Experiment gives GeO2 (hexagonal, P3121) a formation enthalpy of -551 kJ/mol (298 K). At the RPBE level, α-PbO2-type germanium oxide (remark: doubtful: it includes the strain energy of another functional's geometry) shows a formation energy from the elements of -1.34 eV/atom.
According to MACE-MPA-0 (machine-learned potential), Cs<sub>2</sub>Na<sub>2</sub>SiO<sub>4</sub> (P-1) has a formation energy from the elements of -2.11 eV/atom.
At the PBE+D3(BJ) level, ordered Hf<sub>0.75</sub>Ti<sub>0.25</sub>Se<sub>2</sub> (C2/m) shows a formation energy from the elements of -1.27 eV/atom.
According to GGA-PBEsol, Ga2Al3As5 (R3m) (remark: doubtful: it includes the strain energy of another functional's geometry) has a formation energy from the elements of -0.38 eV/atom.